Calculated properties

Formula  Space group  Method  Electron band mass [m_0]
SrAu2(SO4)4  C2/c  r2SCAN  13.00
PaOSeI  R3m  r2SCAN+rVV10  7.60
ordered Cs<sub>1.5</sub>Na<sub>0.5</sub>Re<sub>3</sub>C<sub>3</sub>N<sub>3</sub>S<sub>4</sub>  Pmna  r2SCAN  12.00
CsK<sub>2</sub>B<sub>4</sub>PO<sub>10</sub>  P-1  r2SCAN  0.57
Ra2OAtF  C2/m  r2SCAN+rVV10  0.29
BiSnSbO<sub>6</sub>  P312  r2SCAN  0.47
Li<sub>12</sub>Mn<sub>2</sub>O<sub>9</sub>  P1  r2SCAN+U  11.00
SrMgB2O5  P21/c  r2SCAN  0.50
Ba<sub>8</sub>Ti<sub>3</sub>Nb<sub>4</sub>O<sub>24</sub>  P3m1  r2SCAN  1.60
SbO<sub>2</sub>H<sub>5</sub>Cl<sub>6</sub>  C2/c  r2SCAN+rVV10  0.97
C<sub>12</sub>H<sub>9</sub>BrN<sub>2</sub>O  P-1  r2SCAN+rVV10  5.50
GdO(NO<sub>3</sub>)  Aem2  r2SCAN+rVV10  4.10
LiCoRhF6  P42nm  r2SCAN+U  4.50
GaCrV<sub>3</sub>Se<sub>8</sub>  R3m  r2SCAN  0.42
C<sub>15</sub>H<sub>11</sub>NO<sub>3</sub>  P-1  r2SCAN+rVV10  6.00
C<sub>2</sub>H<sub>10</sub>Br<sub>2</sub>N<sub>4</sub>OS<sub>2</sub>  P2/c  r2SCAN+rVV10  3.10
Na<sub>2</sub>HgPdF<sub>6</sub>  P1  r2SCAN  1.50
Li8OsO6  P-1  r2SCAN  18.00
LiGeN  P6<sub>3</sub>mc  r2SCAN+rVV10  0.52
Tm<sub>2</sub>S<sub>3</sub>  Pnma  r2SCAN  0.45
ordered Ba<sub>0.375</sub>Sr<sub>0.625</sub>TiO<sub>3</sub>  P4/mmm  r2SCAN  0.71
CsSrYBr<sub>6</sub>  P-31c  r2SCAN+rVV10  9.70
Pb<sub>2</sub>Zn<sub>3</sub>(PO<sub>4</sub>)<sub>2</sub>(TeO<sub>3</sub>)<sub>2</sub>  P2<sub>1</sub>/c  r2SCAN  0.52
C<sub>38</sub>H<sub>8</sub>F<sub>20</sub>Mo<sub>2</sub>N<sub>2</sub>O<sub>8</sub>  P-1  r2SCAN+rVV10  30.00